r2SCAN ΔSCF on r2SCAN+rVV10 geometries predicts that an O atom (bonded to H and C, and to Hf of the surface; donating an H bond to O) of intact adsorbed EtOH on bare a-HfO$_2$ surface (adsorbate coverage of 0.84 per nm²) (remark: its lab check passed, but had no case like this; one small patch, and a learned potential made the glass; at best metastable, as a reacted form is lower) has an O 1s core-level binding energy (CLBE, from the surface's pre-adsorption vacuum level, aligned to one measured peak) of 537.87 eV, an O 1s binding energy shift relative to the substrate peak of 2.26 eV, a ΔBE_initial(O 1s) vs. substrate peak of 1.22 eV and a final-state (screening) contribution to the O 1s binding energy shift from the substrate line of 1.04 eV.